## ordered Si0.5Ge0.5O2 in #4, (100) slab, 13.0 Å thin film
HSE06@PBE results
calculated direct band gap: 3.380 eV

## NbWS4 in #8, 2D sheet, N = 2 layers
GGA-PBE results
electron work function: 6.0 eV

## Li4TaBiNb2O12 in #146
GGA-PBEsol results
remark: doubtful: the cell and its end members may not have kept one structure
Li2TaNbO6–Li2BiNbO6 mixing energy (R3 endmembers as reference): 1.889 meV atom⁻¹

## Lu2TaNbO8 in I-4m2
GGA-PBEsol results
orientationally averaged effective hole mass (harmonic average): 1.492 mₑ
LuNbO4–LuTaO4 mixing energy (I41/amd endmembers as reference): 0.092 meV atom⁻¹

## ordered WVS2.5Te1.5 in #8, neutral vanadium-site vacancy (site 2 of 2), supercell size: 24 atoms
PBE+D3(BJ) results
mean outward relaxation of the nearest neighbours around the defect: -0.076 Å
maximum host-atom displacement: 0.263 Å

## Cs2MoTlF6 in #225
HSE06@PBE results
magnetic moment: 0.3 μ_B/atom

## tetragonal WO3 in P4/ncc, (100) surface, 5.3 Å film
GGA-PBE results
EA: 5.7 eV
measured: WO3 (P21/c): electron affinity = 6.4 eV

## ceria (CeO2), (111) slab, 9.3 Å thin film
GGA-PBE results
surface energy: 0.7 J/m2
measured: CeO2 (Fm-3m): mean surface energy = 1.16 J/m² (surface enthalpy, anhydrous surface, averaged over facets, calorimetry on nanoparticles)